Calculated properties

Y<sub>2</sub>Cu<sub>3</sub>Si (space group Pmm2) by DFT-PBEsol → DOS within ~0.4 eV of E<sub>F</sub> 0.583 states/eV per atom
Mg4Pt2PdAu (space group R-3m), Ag substituting for Pt, 1 in 8 by DFT-HSE06 → DOS within ~0.4 eV of E<sub>F</sub> 0.274 states/eV per atom
Sr2Pd4PSb3 (space group P-4m2) by DFT-PBEsol → DOS within ~0.4 eV of E<sub>F</sub> 0.478 states/eV per atom
Co<sub>2</sub>ZrSi<sub>2</sub> (space group I4/mmm), Au-for-Si substitution, 1 in 10 by DFT-r2SCAN → DOS within ~0.4 eV of E<sub>F</sub> 0.539 states/eV per atom
LaMn<sub>12</sub> (space group I4/mmm), Mo-for-Mn substitution (14-fold site), 8.33% Mo by DFT-PBEsol (remark: doubtful) → DOS within ~0.4 eV of E<sub>F</sub> 1.321 states/eV per atom, spin polarization near the Fermi level -3.93 %, net spin magnetisation per cell 3.004 Bohr magnetons, highest spin moment of any atom 1.263 Bohr magnetons
Zr<sub>3</sub>S<sub>2</sub>Te<sub>4</sub> (space group P3m1) by r2SCAN+D3(BJ)-ATM (remark: doubtful) → DOS within ~0.4 eV of E<sub>F</sub> 0.191 states/eV per atom
RuFeAl<sub>2</sub> (space group Fm-3m), Pb-for-Al substitution, 1 in 16 by AM05 → DOS within ~0.4 eV of E<sub>F</sub> 1.002 states/eV per atom, spin polarization near the Fermi level -62.64 %, highest spin moment of any atom 1.184 Bohr magnetons
Ru<sub>3</sub>Ir<sub>2</sub>Co (space group P-3m1), Pt-for-Ir substitution, 5.56% Pt by DFT-r2SCAN → DOS within ~0.4 eV of E<sub>F</sub> 0.973 states/eV per atom, spin polarization near the Fermi level -7.29 %, highest spin moment of any atom 1.999 Bohr magnetons
CaScSe<sub>2</sub> (space group P4/mmm), Na-for-Ca substitution, 1 in 8 by DFT-PBEsol → DOS within ~0.4 eV of E<sub>F</sub> 0.386 states/eV per atom
Sn<sub>2</sub>Pt<sub>3</sub>S<sub>3</sub>Se<sub>7</sub> (space group P3m1), neutral interstitial Pt, 45-atom cell by r2SCAN+rVV10 (remark: doubtful: the cells may differ in a second way, such as a distortion that only some of them made, so their differences needn't come from the stated change) → DOS within ~0.4 eV of E<sub>F</sub> 0.181 states/eV per atom
Ba<sub>3</sub>Fe<sub>2</sub>AlO<sub>9</sub> (space group P-3m1), Sr-for-Ba substitution (site 2 of 2), 1 in 9 by SCAN+rVV10 → DOS within ~0.4 eV of E<sub>F</sub> 0.221 states/eV per atom, spin polarization near the Fermi level 16.38 %, net spin magnetisation per cell 21.04 Bohr magnetons, highest spin moment of any atom 3.855 Bohr magnetons
Y<sub>2</sub>Co<sub>3</sub>Ge (space group R-3m), Sc-for-Y substitution, 1 in 8 by MS0 → DOS within ~0.4 eV of E<sub>F</sub> 0.917 states/eV per atom
Sr3NiAl3Ge2 (space group P-62m), Sn substituting for Al, 16.7% Sn by DFT (LDA) → DOS within ~0.4 eV of E<sub>F</sub> 0.413 states/eV per atom
CaFePN (space group P4/nmm) by DFT-r2SCAN → DOS within ~0.4 eV of E<sub>F</sub> 0.346 states/eV per atom
A15 Nb3Ge (space group Pm-3n), Sn substituting for Nb, 1 in 24 by SCAN+rVV10 → DOS within ~0.4 eV of E<sub>F</sub> 0.796 states/eV per atom
NbW<sub>2</sub>MoCo<sub>8</sub> (space group P-4m2), vanadium-for-W substitution, 1 in 4 by DFT-PBEsol → DOS within ~0.4 eV of E<sub>F</sub> 1.574 states/eV per atom, spin polarization near the Fermi level -8.35 %, net spin magnetisation per cell 5.207 Bohr magnetons, highest spin moment of any atom 0.359 Bohr magnetons
PdAu<sub>2</sub>Ag<sub>5</sub> (space group Pbam) by DFT-PBEsol → DOS within ~0.4 eV of E<sub>F</sub> 0.288 states/eV per atom
Co2NiGa3 (space group P-3m1) by DFT-PBEsol → DOS within ~0.4 eV of E<sub>F</sub> 0.618 states/eV per atom, spin polarization near the Fermi level -3.94 %, Voigt–Reuss–Hill shear modulus 43.43 GPa, Young's modulus (Voigt–Reuss–Hill average) 120.9 GPa, elastic modulus C<sub>11</sub> 298.9 GPa, elastic modulus C<sub>12</sub> 144.4 GPa
Si5C (space group Cmc21), N substituting for C, 1 in 6 by vdW-DF-cx → DOS within ~0.4 eV of E<sub>F</sub> 0.117 states/eV per atom
Pd<sub>14</sub>AuBi (space group P4/mmm), neutral Au-on-Pd antisite (site 4 of 5), 32-atom cell by DFT-HSE06 → DOS within ~0.4 eV of E<sub>F</sub> 0.885 states/eV per atom
Mg<sub>3</sub>Y<sub>3</sub>PtCuZn (space group P3), neutral Mg-site vacancy, 27-atom cell by DFT-r2SCAN → DOS within ~0.4 eV of E<sub>F</sub> 0.750 states/eV per atom
CsCl-type cobalt monoaluminide, Ru-for-Co substitution, 1 in 16 by MS-PBEl → DOS within ~0.4 eV of E<sub>F</sub> 0.355 states/eV per atom
Zr<sub>2</sub>Ir<sub>2</sub>SiGe (space group Pmn2<sub>1</sub>) by mBEEF → DOS within ~0.4 eV of E<sub>F</sub> 0.513 states/eV per atom, ΔE<sub>mix</sub> vs. Pnma ZrIrGe and Pnma ZrIrSi 0.983 meV/atom
V<sub>3</sub>W<sub>4</sub>C<sub>2</sub>N<sub>5</sub> (space group P3m1), Si-for-C substitution (site 1 of 2), 25% Si by r2SCAN+SOC → DOS within ~0.4 eV of E<sub>F</sub> 0.353 states/eV per atom